DFT results

ordered Ba1.5Sr1.5SbN (space group P63/mmc), positive charge carriers (holes) by r2SCAN + spin-orbit coupling (remark: The undoped crystal's own electrons and holes change the coefficient by 10 μV/K or more up to 10¹⁸ per cm³ at 900 K, and the second set's often at heavier doping and lower temperature too. Those values hang on the gap, and on giving electrons and holes the same relaxation time. r2SCAN usually makes a gap too narrow. HSE06 gives these bands a gap of 1.25 eV) → Seebeck coefficient at 600 K and a carrier concentration of 1e+21 cm⁻³ 71 μV K⁻¹
BiInTe2 (space group R3m), n-type conduction by r2SCAN + spin-orbit coupling (remark: The undoped crystal's own electrons and holes change the coefficient by 10 μV/K or more up to 10²⁰ per cm³ at 300 K, up to 10²⁰ at 600 K and up to 10²⁰ at 900 K, and the second set's often at heavier doping and lower temperature too. Those values, of which some even have their sign reversed, hang on the overlap, and on giving electrons and holes the same relaxation time. r2SCAN can close a real gap. HSE06 gives these bands no gap) → Seebeck coefficient at 600 K and a carrier concentration of 1e+19 cm⁻³ 9 μV K⁻¹
CaCuN (space group P42/mmc), holes by HSE06 + spin-orbit coupling → Seebeck coefficient at 600 K and a carrier concentration of 1e+18 cm⁻³ 808 μV K⁻¹, Seebeck coefficient at 600 K and a carrier concentration of 1e+19 cm⁻³ 610 μV K⁻¹, Seebeck coefficient at 600 K and a carrier concentration of 1e+20 cm⁻³ 412 μV K⁻¹, Seebeck coefficient at 600 K and a carrier concentration of 1e+21 cm⁻³ 219 μV K⁻¹
SrBi2Ta2O9 (space group Aea2), positive charge carriers (holes) by r2SCAN + spin-orbit coupling → Seebeck coefficient at 600 K and a carrier concentration of 1e+20 cm⁻³ 408 μV K⁻¹, Seebeck coefficient at 600 K and a carrier concentration of 1e+21 cm⁻³ 209 μV K⁻¹
AgRhGeS4 (space group Imma), positive charge carriers (holes) by HSE06 + spin-orbit coupling → Seebeck coefficient at 600 K and a carrier concentration of 1e+18 cm⁻³ 720 μV K⁻¹, Seebeck coefficient at 600 K and a carrier concentration of 1e+19 cm⁻³ 522 μV K⁻¹, Seebeck coefficient at 600 K and a carrier concentration of 1e+20 cm⁻³ 328 μV K⁻¹, Seebeck coefficient at 600 K and a carrier concentration of 1e+21 cm⁻³ 161 μV K⁻¹
Sr2BiGaO6 (space group I4/m), holes by HSE06 + spin-orbit coupling → Seebeck coefficient at 600 K and a carrier concentration of 1e+18 cm⁻³ 827 μV K⁻¹, Seebeck coefficient at 600 K and a carrier concentration of 1e+19 cm⁻³ 628 μV K⁻¹, Seebeck coefficient at 600 K and a carrier concentration of 1e+20 cm⁻³ 431 μV K⁻¹, Seebeck coefficient at 600 K and a carrier concentration of 1e+21 cm⁻³ 236 μV K⁻¹
KTl (space group P63/mmc), electrons by r2SCAN + spin-orbit coupling (remark: The undoped crystal's own electrons and holes change the coefficient by 10 μV/K or more up to 10¹⁹ per cm³ at 300 K, up to 10²⁰ at 600 K and up to 10²⁰ at 900 K, and the second set's often at heavier doping and lower temperature too. Those values, of which some even have their sign reversed, hang on the overlap, and on giving electrons and holes the same relaxation time. r2SCAN can close a real gap) → Seebeck coefficient at 600 K and a carrier concentration of 1e+19 cm⁻³ -1 μV K⁻¹
BiSbTe3 (space group P2/m), positive charge carriers (holes) by HSE06 + spin-orbit coupling → Seebeck coefficient at 600 K and a carrier concentration of 1e+21 cm⁻³ 61 μV K⁻¹
LaTe2 (space group Pma2), n-type conduction by HSE06 + spin-orbit coupling → Seebeck coefficient at 600 K and a carrier concentration of 1e+20 cm⁻³ -11 μV K⁻¹, Seebeck coefficient at 600 K and a carrier concentration of 1e+21 cm⁻³ -58 μV K⁻¹
Ge3As2Se6 (space group R-3m), n-type conduction by r2SCAN + spin-orbit coupling (remark: The undoped crystal's own electrons and holes change the coefficient by 10 μV/K or more up to 10¹⁹ per cm³ at 600 K and up to 10²⁰ at 900 K, and the second set's often at heavier doping and lower temperature too. Those values, of which some even have their sign reversed, hang on the gap, and on giving electrons and holes the same relaxation time. r2SCAN usually makes a gap too narrow. HSE06 gives these bands a gap of 0.54 eV) → Seebeck coefficient at 600 K and a carrier concentration of 1e+21 cm⁻³ -98 μV K⁻¹
ZnS (space group P3m1), positive charge carriers (holes) by r2SCAN + spin-orbit coupling → Seebeck coefficient at 600 K and a carrier concentration of 1e+18 cm⁻³ 674 μV K⁻¹, Seebeck coefficient at 600 K and a carrier concentration of 1e+19 cm⁻³ 476 μV K⁻¹, Seebeck coefficient at 600 K and a carrier concentration of 1e+20 cm⁻³ 283 μV K⁻¹, Seebeck coefficient at 600 K and a carrier concentration of 1e+21 cm⁻³ 116 μV K⁻¹
BaAgBiTe3 (space group P21/m), n-type conduction by r2SCAN + spin-orbit coupling (remark: The undoped crystal's own electrons and holes change the coefficient by 10 μV/K or more up to 10¹⁹ per cm³ at 600 K and up to 10²⁰ at 900 K, and the second set's often at heavier doping and lower temperature too. Those values hang on the gap, and on giving electrons and holes the same relaxation time. r2SCAN usually makes a gap too narrow. HSE06 gives these bands a gap of 0.54 eV) → Seebeck coefficient at 600 K and a carrier concentration of 1e+21 cm⁻³ -21 μV K⁻¹
AsTeSe3 (space group P21/m), n-type conduction by HSE06 + spin-orbit coupling → Seebeck coefficient at 600 K and a carrier concentration of 1e+18 cm⁻³ 5 μV K⁻¹, Seebeck coefficient at 600 K and a carrier concentration of 1e+19 cm⁻³ 5 μV K⁻¹, Seebeck coefficient at 600 K and a carrier concentration of 1e+21 cm⁻³ 7 μV K⁻¹
MgHfF6 (space group Fm-3m), n-type conduction by HSE06 + spin-orbit coupling → Seebeck coefficient at 600 K and a carrier concentration of 1e+18 cm⁻³ -560 μV K⁻¹, Seebeck coefficient at 600 K and a carrier concentration of 1e+19 cm⁻³ -365 μV K⁻¹, Seebeck coefficient at 600 K and a carrier concentration of 1e+20 cm⁻³ -190 μV K⁻¹, Seebeck coefficient at 600 K and a carrier concentration of 1e+21 cm⁻³ -110 μV K⁻¹
La2BiO5 (space group P21/c), n-type conduction by HSE06 + spin-orbit coupling → Seebeck coefficient at 600 K and a carrier concentration of 1e+18 cm⁻³ -8 μV K⁻¹
Bi2Sn3Te2S4 (space group R-3m), n-type conduction by HSE06 + spin-orbit coupling → Seebeck coefficient at 600 K and a carrier concentration of 1e+18 cm⁻³ -7 μV K⁻¹
TaPtTe5 (space group Cmcm), positive charge carriers (holes) by r2SCAN + spin-orbit coupling (remark: The undoped crystal's own electrons and holes change the coefficient by 10 μV/K or more up to 10²¹ per cm³ at 300 K, up to 10²¹ at 600 K and up to 10²¹ at 900 K, and the second set's often at heavier doping and lower temperature too. Those values hang on the overlap, and on giving electrons and holes the same relaxation time. r2SCAN can close a real gap) → Seebeck coefficient at 600 K and a carrier concentration of 1e+18 cm⁻³ 6 μV K⁻¹, Seebeck coefficient at 600 K and a carrier concentration of 1e+19 cm⁻³ 5 μV K⁻¹, Seebeck coefficient at 600 K and a carrier concentration of 1e+20 cm⁻³ 5 μV K⁻¹, Seebeck coefficient at 600 K and a carrier concentration of 1e+21 cm⁻³ 1 μV K⁻¹
Sb3O4F (space group P21/c), holes by HSE06 + spin-orbit coupling → Seebeck coefficient at 600 K and a carrier concentration of 1e+18 cm⁻³ 638 μV K⁻¹, Seebeck coefficient at 600 K and a carrier concentration of 1e+19 cm⁻³ 440 μV K⁻¹, Seebeck coefficient at 600 K and a carrier concentration of 1e+20 cm⁻³ 246 μV K⁻¹, Seebeck coefficient at 600 K and a carrier concentration of 1e+21 cm⁻³ 88 μV K⁻¹
Ca5Ta4O15 (space group P-3c1), positive charge carriers (holes) by HSE06 + spin-orbit coupling (remark: The holes are so heavy that they may hop rather than move in bands, which the calculation assumes) → Seebeck coefficient at 600 K and a carrier concentration of 1e+18 cm⁻³ 855 μV K⁻¹, Seebeck coefficient at 600 K and a carrier concentration of 1e+19 cm⁻³ 656 μV K⁻¹, Seebeck coefficient at 600 K and a carrier concentration of 1e+20 cm⁻³ 458 μV K⁻¹, Seebeck coefficient at 600 K and a carrier concentration of 1e+21 cm⁻³ 260 μV K⁻¹
CuCoPtS4 (space group Imma), n-type conduction by HSE06 + spin-orbit coupling → Seebeck coefficient at 600 K and a carrier concentration of 1e+18 cm⁻³ -628 μV K⁻¹, Seebeck coefficient at 600 K and a carrier concentration of 1e+19 cm⁻³ -430 μV K⁻¹, Seebeck coefficient at 600 K and a carrier concentration of 1e+20 cm⁻³ -242 μV K⁻¹, Seebeck coefficient at 600 K and a carrier concentration of 1e+21 cm⁻³ -97 μV K⁻¹
Sr5Si2N6 (space group C2/c), positive charge carriers (holes) by r2SCAN + spin-orbit coupling → Seebeck coefficient at 600 K and a carrier concentration of 1e+21 cm⁻³ 107 μV K⁻¹
Ta3AlC2 MAX phase, positive charge carriers (holes) by r2SCAN + spin-orbit coupling (remark: The undoped crystal's own electrons and holes change the coefficient by 10 μV/K or more up to 10²⁰ per cm³ at 300 K, up to 10²¹ at 600 K and up to 10²¹ at 900 K, and the second set's often at heavier doping and lower temperature too. Those values, of which some even have their sign reversed, hang on the overlap, and on giving electrons and holes the same relaxation time. r2SCAN can close a real gap. HSE06 gives these bands no gap) → Seebeck coefficient at 600 K and a carrier concentration of 1e+20 cm⁻³ 2 μV K⁻¹
ZnO (space group P63mc), n-type conduction by HSE06 + spin-orbit coupling → Seebeck coefficient at 600 K and a carrier concentration of 1e+18 cm⁻³ -405 μV K⁻¹
CdSb2O6 (space group P-31m), holes by HSE06 + spin-orbit coupling → Seebeck coefficient at 600 K and a carrier concentration of 1e+18 cm⁻³ 877 μV K⁻¹, Seebeck coefficient at 600 K and a carrier concentration of 1e+19 cm⁻³ 679 μV K⁻¹, Seebeck coefficient at 600 K and a carrier concentration of 1e+20 cm⁻³ 480 μV K⁻¹, Seebeck coefficient at 600 K and a carrier concentration of 1e+21 cm⁻³ 282 μV K⁻¹
BaAl2Si2 (space group Cmcm), positive charge carriers (holes) by r2SCAN + spin-orbit coupling (remark: The undoped crystal's own electrons and holes change the coefficient by 10 μV/K or more up to 10²¹ per cm³ at 300 K, up to 10²¹ at 600 K and up to 10²¹ at 900 K, and the second set's often at heavier doping and lower temperature too. Those values, of which some even have their sign reversed, hang on the overlap, and on giving electrons and holes the same relaxation time. r2SCAN can close a real gap) → Seebeck coefficient at 600 K and a carrier concentration of 1e+20 cm⁻³ -5 μV K⁻¹, Seebeck coefficient at 600 K and a carrier concentration of 1e+21 cm⁻³ 9 μV K⁻¹
B (space group Pnnm), holes by HSE06 + spin-orbit coupling → Seebeck coefficient at 600 K and a carrier concentration of 1e+18 cm⁻³ 668 μV K⁻¹, Seebeck coefficient at 600 K and a carrier concentration of 1e+19 cm⁻³ 470 μV K⁻¹, Seebeck coefficient at 600 K and a carrier concentration of 1e+20 cm⁻³ 276 μV K⁻¹, Seebeck coefficient at 600 K and a carrier concentration of 1e+21 cm⁻³ 121 μV K⁻¹
Bi4Te3S3 (space group R3m), holes by r2SCAN + spin-orbit coupling (remark: The undoped crystal's own electrons and holes change the coefficient by 10 μV/K or more up to 10¹⁹ per cm³ at 300 K, up to 10²⁰ at 600 K and up to 10²⁰ at 900 K, and the second set's often at heavier doping and lower temperature too. Those values, of which some even have their sign reversed, hang on the gap, and on giving electrons and holes the same relaxation time. r2SCAN usually makes a gap too narrow. HSE06 gives these bands a gap of 0.03 eV) → Seebeck coefficient at 600 K and a carrier concentration of 1e+18 cm⁻³ 13 μV K⁻¹, Seebeck coefficient at 600 K and a carrier concentration of 1e+19 cm⁻³ 35 μV K⁻¹
Ba2LuBiO6 (space group R-3), positive charge carriers (holes) by HSE06 + spin-orbit coupling → Seebeck coefficient at 600 K and a carrier concentration of 1e+18 cm⁻³ 798 μV K⁻¹, Seebeck coefficient at 600 K and a carrier concentration of 1e+19 cm⁻³ 600 μV K⁻¹, Seebeck coefficient at 600 K and a carrier concentration of 1e+20 cm⁻³ 402 μV K⁻¹, Seebeck coefficient at 600 K and a carrier concentration of 1e+21 cm⁻³ 211 μV K⁻¹